amorphous Ga50Hf31Al19 oxide was studied in r²SCAN+rVV10 (remark: a learned potential made the glass), where its density equals 6.355 g/cm³, its Young's modulus equals 126 GPa, its mean coordination of the cations equals 5.11, its mean bond length equals 1.958 Å and its formation energy equals -2.80 eV/atom. Within r²SCAN+rVV10, amorphous (Ta<sub>2</sub>O<sub>5</sub>)<sub>0.473</sub>(GeO<sub>2</sub>)<sub>0.366</sub>(Nb<sub>2</sub>O<sub>5</sub>)<sub>0.053</sub>(TiO<sub>2</sub>)<sub>0.107</sub> (remark: a learned potential made the glass) is found to have a density of 6.362 g/cm³, a Young's modulus of 91.1 GPa, a mean coordination of the cations of 5.26, a mean bond length of 1.912 Å and a formation energy of -2.74 eV/atom.